{"compound": "Ir2CeP2", "space_group": "P4/nmm", "method": "r2SCAN meta-GGA", "11 component of the elastic stiffness tensor in Voigt notation [GPa]": 288, "12 component of the elastic stiffness tensor in Voigt notation [GPa]": 133, "13 component of the elastic stiffness tensor in Voigt notation [GPa]": 133, "33 component of the elastic stiffness tensor in Voigt notation [GPa]": 332, "44 component of the elastic stiffness tensor in Voigt notation [GPa]": 97.6, "66 component of the elastic stiffness tensor in Voigt notation [GPa]": 106}
{"compound": "SnZn2Sb2", "space_group": "I4cm", "method": "r²SCAN+rVV10", "G-modulus [GPa]": 24.7, "Young's modulus [GPa]": 64.1, "Poisson's ratio": 0.30, "mass density [g/cm^3]": 6.54, "bulk modulus −V(∂P/∂V) [GPa]": 53.1, "elastic anisotropy (universal index)": 0.20}
{"compound": "Ba2AgMoO6", "space_group": "C2/m", "method": "r2SCAN meta-GGA", "net spin moment [Bohr magnetons per atom]": 0.00}
{"compound": "In2Pd8S", "space_group": "Immm", "method": "r2SCAN meta-GGA", "3p-projected electron count per S site in the occupied bands": 4.3, "centre of gravity of the occupied S 3p states with respect to the Fermi energy [eV]": -5.88}